Simulation summary

Within r2SCAN+rVV10, amorphous Ti54Ta46 oxide (remark: a learned potential made the glass) is found to have a density of 5.966 g/cm³, a Young's modulus of 107 GPa, a mean coordination of the cations of 5.60, a mean bond length of 1.948 Å and a formation energy of -3.15 eV/atom.
Within r2SCAN+rVV10, indium-arsenic-selenium glass (6 at.% In, 34 at.% As and 60 at.% Se) (remark: a learned potential made the glass) is found to have a density of 4.562 g/cm³, a Young's modulus of 16.6 GPa, a mean coordination of 2.61, a mean bond length of 2.487 Å and a formation energy of -0.106 eV/atom.
Within r2SCAN+rVV10, Ta-Hf-Si-Nb-O glass (cation ratio Ta:Hf:Si:Nb = 35:30:29:6) (remark: a learned potential made the glass) is found to have a density of 6.021 g/cm³, a Young's modulus of 78.6 GPa, a mean coordination of the cations of 5.14, a mean bond length of 1.917 Å and a formation energy of -3.15 eV/atom.
Within r2SCAN+rVV10, amorphous Al54Ba25Si16Zr5 oxide (remark: a learned potential made the glass) is found to have a density of 3.738 g/cm³, a Young's modulus of 71.1 GPa, a mean coordination of the cations of 5.02, a mean bond length of 2.156 Å and a formation energy of -3.25 eV/atom.
Within r2SCAN+rVV10, germanium-arsenic-selenium glass (37 at.% Ge, 17 at.% As and 46 at.% Se) (remark: a learned potential made the glass) is found to have a density of 4.612 g/cm³, a Young's modulus of 27.3 GPa, a mean coordination of 2.89, a mean bond length of 2.439 Å and a formation energy of -0.101 eV/atom.
Within r2SCAN+rVV10, amorphous Sn62Al25Ga8Zr5 oxide (remark: a learned potential made the glass) is found to have a density of 5.821 g/cm³, a Young's modulus of 135 GPa, a mean coordination of the cations of 5.55, a mean bond length of 2.010 Å and a formation energy of -2.17 eV/atom.
Zn-Mg-In-Hf-O glass (cation ratio Zn:Mg:In:Hf = 33:30:29:8) was studied in r2SCAN+rVV10 (remark: a learned potential made the glass), where its density equals 5.763 g/cm³, its Young's modulus equals 108 GPa, its mean coordination of the cations equals 4.87, its mean bond length equals 2.061 Å and its formation energy equals -2.19 eV/atom.
Within r2SCAN+rVV10, Al-Hf-Y-O glass (cation ratio Al:Hf:Y = 73:20:7) (remark: a learned potential made the glass) is found to have a density of 4.872 g/cm³, a Young's modulus of 153 GPa, a mean coordination of the cations of 5.05, a mean bond length of 1.927 Å and a formation energy of -3.38 eV/atom.